DFT results

| formula | case | functional | remark | result |
|---|---|---|---|---|
| R3m InGaZnO$_{4}$ with Br substituted for 1.56% of the O atoms (7.7×10²⁰ cm⁻³) | crystal with Ga and Zn in separate layers, periodic array of neutral dopants, site beside 1 Ga and 3 Zn, at the undoped r2SCAN lattice, no spin-orbit coupling | r2SCAN | the same calculation in HSE06 missed its lab check | Fermi level above the valence band edge 2.826 eV; rise of the absorption edge 1.086 eV; optical effective mass of the electrons 0.385 m_e; unscreened plasma energy 1.66 eV |
| Cl_O-doped TiO$_{2}$ anatase (I41/amd) at 3.12% O-site occupancy (1.8×10^21 cm^-3) | periodic array of neutral dopants, at the undoped r2SCAN lattice, site symmetry m, no spin-orbit coupling | LAK on r2SCAN geometries | the same calculation in HSE06 missed its lab check; the Fermi level is uncertain | Fermi level above the valence band edge 3.349 eV |
| hexagonal InN (P63mc) with O substituting for 6.25% of the N atoms (2.0×10²¹ cm⁻³) | periodic array of neutral dopants, at the undoped r2SCAN lattice, no spin-orbit coupling | LAK on r2SCAN geometries | the same calculation in HSE06 missed its lab check | Fermi level above the valence band edge 2.146 eV; rise of the absorption edge 2.058 eV; optical effective mass of the electrons 0.556 m_e; unscreened plasma energy 2.23 eV |
| Br-doped SnO$_{2}$ (P42/mnm, 1.04% of O sites substituted, 5.7×10²⁰ cm⁻³) | periodic array of neutral dopants, at the undoped r2SCAN lattice, site symmetry mm2, no spin-orbit coupling | TASK on r2SCAN geometries | the same calculation in HSE06 missed its lab check; another form is close in energy, and other methods may prefer it | Fermi level above the valence band edge 3.438 eV; rise of the absorption edge 0.913 eV; optical effective mass of the electrons 0.361 m_e; unscreened plasma energy 1.48 eV |
| CdTe (F-43m) with Cl on 3.12% of the Te sites (4.5×10²⁰ cm⁻³) | periodic array of neutral dopants, at the undoped r2SCAN+rVV10 lattice, no spin-orbit coupling | r2SCAN | the same calculation in HSE06 missed its lab check; the Fermi level is uncertain; the sampled k-points may miss some valleys | Fermi level above the valence band edge 2.074 eV; rise of the absorption edge 0.972 eV |
| rutile GeO2 (P42/mnm) with Sb on 6.25% of the Ge sites (2.2×10²¹ cm⁻³) | periodic array of neutral dopants, at the undoped r2SCAN lattice, no spin-orbit coupling | HSE06 on r2SCAN geometries | this method missed its lab check | Fermi level above the valence band edge 5.013 eV; rise of the absorption edge 1.596 eV; optical effective mass of the electrons 0.517 m_e; unscreened plasma energy 2.44 eV |
| Y-doped cubic SrTiO$_{3}$ (Pm-3m) with 6.25% of the Sr sites substituted (1.0×10²¹ cm⁻³) | periodic array of neutral dopants, at the undoped r2SCAN lattice, no spin-orbit coupling | LAK on r2SCAN geometries | the same calculation in HSE06 missed its lab check; forms that distort the whole host were lower | Fermi level above the valence band edge 2.748 eV; optical effective mass of the electrons 0.782 m_e; unscreened plasma energy 1.36 eV |
| F-43m phase of AlSb with Te-for-Sb substitution at 6.25% of the Sb positions (doping level 1.1×10²¹ cm⁻³) | periodic array of neutral dopants, at the undoped r2SCAN+rVV10 lattice, no spin-orbit coupling | LAK on r2SCAN geometries | the same calculation in HSE06 missed its lab check; the sampled k-points may miss some valleys | Fermi level above the valence band edge 1.909 eV; optical effective mass of the electrons 0.423 m_e; unscreened plasma energy 1.87 eV |
| F-43m phase of BAs with S-for-As substitution at 6.25% of the As positions (doping level 2.3×10²¹ cm⁻³) | periodic array of neutral dopants, at the undoped r2SCAN lattice, no spin-orbit coupling | HSE06 on r2SCAN geometries | this method missed its lab check; the Fermi level is uncertain | Fermi level above the valence band edge 2.227 eV |
| Zn2SnO4 (P4122) with Mo on 6.25% of the Zn sites (1.5×10²¹ cm⁻³) | periodic array of neutral dopants, site beside 6 O, at the undoped r2SCAN lattice, no spin-orbit coupling | TASK on r2SCAN geometries | the same calculation in HSE06 missed its lab check | Fermi level above the valence band edge 4.179 eV; rise of the absorption edge 1.274 eV; optical effective mass of the electrons 0.505 m_e; unscreened plasma energy 2.05 eV |
| bulk CdTe (F-43m) in which 6.25% of the tellurium sites are occupied by chlorine (impurity density 9.0×10²⁰ cm⁻³) | periodic array of neutral dopants, at the undoped r2SCAN+rVV10 lattice, no spin-orbit coupling | r2SCAN | the same calculation in HSE06 missed its lab check; the Fermi level is uncertain; the sampled k-points may miss some valleys | Fermi level above the valence band edge 2.167 eV; rise of the absorption edge 1.094 eV |
| α-Ga$_{2}$O$_{3}$ (R-3c) doped with Cl on 4.17% of the O sites (2.6×10²¹ cm⁻³) | periodic array of neutral dopants, at the undoped r2SCAN lattice, no spin-orbit coupling | TASK on r2SCAN geometries | the same calculation in HSE06 missed its lab check | Fermi level above the valence band edge 6.263 eV; optical effective mass of the electrons 0.562 m_e; unscreened plasma energy 2.52 eV |
| Zn$_{2}$SnO$_{4}$ (P$_{4122}$) doped with Zr on 3.12% of the Zn sites (7.7×10²⁰ cm⁻³) | periodic array of neutral dopants, site beside 6 O, at the undoped r2SCAN lattice, site symmetry 2, no spin-orbit coupling | TASK on r2SCAN geometries | the same calculation in HSE06 missed its lab check; another form is close in energy, and other methods may prefer it | Fermi level above the valence band edge 4.094 eV; rise of the absorption edge 1.198 eV; optical effective mass of the electrons 0.499 m_e; unscreened plasma energy 2.07 eV |
| 1.4×10²¹ cm⁻³ Si-doped InAlP$_{2}$ (P-4m2 host, Al-site dopant fraction 12.5%) | ordered alloy, periodic array of neutral dopants, at the undoped r2SCAN lattice, no spin-orbit coupling | HSE06 on r2SCAN geometries | this method missed its lab check; the Fermi level is uncertain; the sampled k-points may miss some valleys | Fermi level above the valence band edge 2.557 eV |
| rutile GeO$_{2}$:W (P42/mnm) with W_Ge on 6.25% of Ge sites, 2.2×10²¹ cm⁻³ | periodic array of neutral dopants, at the undoped r2SCAN lattice, site symmetry mmm, no spin-orbit coupling | r2SCAN | the same calculation in HSE06 missed its lab check; another form is close in energy, and other methods may prefer it; the band is ill-defined, so it's taken as rigid; dopant states pin the Fermi level, so the carrier count is an estimate | Fermi level above the valence band edge 2.915 eV; rise of the absorption edge 0.476 eV |